compound, symmetry, case, expt., functional, result
Hg4Pb2S3Se3, "P1, No. 1", -, -, DD-r2SCANH, calculated smallest direct gap 2.187 eV
S2Zr, "R-3m, No. 166", at 0.5 GPa, -, HSEsol, calculated smallest direct gap 2.333 eV
SeTe4Zn5, "I-4m2, No. 119", -, -, PBEsol, calculated smallest direct gap 1.093 eV
F6InThTl, "P-6, No. 174", -, -, r2SCAN, calculated smallest direct gap 2.784 eV
Cd2O3Sr, "Cmmm, No. 65", -, -, HSE12s, calculated smallest direct gap 2.467 eV
C2HgN2S2, "P21/c, No. 14", -, -, LDA, calculated smallest direct gap 2.357 eV
O2Sr, "Pa-3, No. 205", -, -, LDA, calculated smallest direct gap 3.118 eV
AgCNS, R3m, -, -, B1WC, calculated smallest direct gap 3.769 eV
CdZn4Se4Te, Cm, -, -, r2SCANh+SOC, calculated smallest direct gap 1.809 eV
Cd3Hg2Te5, "I-4m2, No. 119", -, -, HSE06, calculated smallest direct gap 0.802 eV
Cd3LiO4Rb, "Cm, No. 8", +0.5% uniaxial strain along [010], -, GW (G0W0 from HSE06), calculated smallest direct gap 2.329 eV
HgMg2Te8Zn5, "P3m1, No. 156", -, -, LDA, calculated smallest direct gap 0.478 eV
Mg2S2Se3Zn3, "R3m, No. 160", -, -, HSE06, calculated smallest direct gap 2.757 eV
AlBr4HgSnTl, "Cm, No. 8", -, -, HSEsol, calculated smallest direct gap 1.509 eV
AuPS2, "Pm, No. 6", -, -, PBE0, calculated smallest direct gap 2.304 eV
AsAuO4, "C2/c, No. 15", on the lattice of AuPO4, -, r2SCAN+rVV10, calculated smallest direct gap 2.449 eV
S2Sn, "Pnnm, No. 58", -, "S2Sn (CdI2 type (C6), P-3m1): smallest direct gap 2.88 eV (direct transition, optical absorption)", optB88-vdW, calculated smallest direct gap 0.573 eV
Cd3PbTe4, "Pmm2, No. 25", -, -, TASK, calculated smallest direct gap 2.421 eV
BaClHS, "P63mc, No. 186", -, -, r2SCAN, calculated smallest direct gap 4.090 eV
Cd2SiS4, I-42m, -, -, HLE17, calculated smallest direct gap 3.385 eV
ramsdellite-type O2Ti, -, -, "O2Ti (anatase, I41/amd): smallest direct gap 3.5 eV", DD-RSH-CAM, calculated smallest direct gap 5.379 eV
Cs5FH4, "R-3m, No. 166", -, -, HSE06, calculated smallest direct gap 3.537 eV; hole mass (harmonic mean over directions) 1.167 m_e
AlTaO4, F-43m, on the lattice of AlVO4, -, HSE06, calculated smallest direct gap 6.561 eV
BeHgS5Zn3, "R3m, No. 160", -, -, HSE06, calculated smallest direct gap 2.030 eV; hole mass (harmonic mean over directions) 0.594 m_e
TlSe-type InGaTe2, I4/mcm, -, -, HISS, calculated smallest direct gap 0.312 eV
Al8P4As3Sb, P3m1, -2.25% uniaxial strain along [11-20], -, r2SCANh, calculated smallest direct gap 1.285 eV
F2Mn2OS2Sr2, "I4/mmm, No. 139", -, -, HISS, calculated smallest direct gap 4.141 eV; largest spin moment on one atom 4.271 μB
Cu2S2Se2SiZn, "Fmm2, No. 42", -, -, HSE06, calculated smallest direct gap 1.968 eV
AsCaGaO, "P63mc, No. 186", on the lattice of CaAlAsO, -, LDA, calculated smallest direct gap 1.591 eV
GaN4ScY2, "Pmmm, No. 47", on the lattice of Y2ScInN4, -, HSE06, calculated smallest direct gap 1.400 eV
GeO8SiSr4, "F222, No. 22", +0.75% shear strain between [100] and [001], -, PBEsol, calculated smallest direct gap 3.777 eV
AlCl6Cs2Li, "Fm-3m, No. 225", +0.75% biaxial strain in the (111) plane, -, DD-r2SCANH, calculated smallest direct gap 7.307 eV